Computed values

TiCrIr6 in P4/mmm was studied in rMS-RPBEl, where its net magnetic moment equals 0.13 μB/atom.
Within rev-vdW-DF2, monoclinic TeSe$_2$ in C2/m, no. 12 (-1.5% biaxial strain in the (100) plane) (remark: doubtful: the result may have an error that comes from the set-up or the analysis) is found to have a strain normal to the (100) plane of 1.280 %.
Within HSE, tetragonal CdCoOS in P4/nmm, no. 129 (remark: doubtful) is found to have a volume of 16.6 Å³/atom.
rhombohedral Ti$_6$ZrMoC$_4$ in R3m, no. 160 was studied in GGA-PBEsol, where its volume equals 13.2 Å³/atom.
tetragonal Ta$_3$WMo$_2$ in P4/mmm, no. 123 was studied in HISS+SOC, where its calculated band gap equals 0.00 eV.
Within GGA-PBEsol, orthorhombic WMoRh$_2$ in Pmmm, no. 47 (remark: doubtful) is found to have a mean Fermi velocity of 5.936 10⁵ m/s.
Within MACE-MPA-0 (machine-learned potential), rhombohedral MgSc$_2$HfO$_6$ in R-3, no. 148 is found to have a lowest optical phonon at the zone centre (negative if imaginary) of 132.8 cm⁻¹.
rhombohedral La$_2$PSb in R-3m, no. 166 was studied in HISS, where its density of states within about 0.4 eV of the Fermi level equals 0.079 states/eV per atom.
Within r²SCAN, orthorhombic Fr$_4$BiAsP$_4$ in Fmm2, no. 42 is found to have a formation energy of -0.47 eV/atom.
Within HSE, Ti2Ir3Ga in P4/mmm is found to have a calculated band gap of 0.00 eV.
Fe2Co3Ge in P-3m1 (-3% uniaxial strain along [0001]) was studied in r2SCAN+rVV10, where its volume equals 11.3 Å³/atom.
scheelite-type barium tungsten oxide was studied in HSE, where its calculated band gap equals 6.35 eV.
rhombohedral YNiAuZn in R3m, no. 160 was studied in r²SCAN (remark: without LO-TO splitting), where its highest zone-center phonon frequency equals 218 cm-1.
InGaAl₂Sb₃As in Cm, monoclinic was studied in GGA-PBEsol, where its mean distance from As to its 6 nearest neighbours equals 2.678 Å and its mean distance from Sb to its 6 nearest neighbours equals 2.916 Å.
trigonal CaInGeH in P3m1, no. 156 was studied in SevenNet-l3i5 (machine-learned potential) (remark: doubtful: it relaxed to a cell whose proportions differ from the given one's by over 8%), where its lowest optical phonon at the zone centre (negative if imaginary) equals 98.08 cm⁻¹.
Within LAK, tetragonal ZrNiCuSi$_2$ in I-4m2, no. 119 is found to have a density of states within about 0.2 eV of the Fermi level of 0.258 states/eV per atom.